Simulation summary

DFT (PBEsol) gives TiReAs₂ [Pmc2₁] an atomic volume of 15.8 Å^3/atom.
DFT (PBEsol) predicts that Sr₂SnH₈ [C2/m] has an atomic volume of 14.2 Å^3/atom.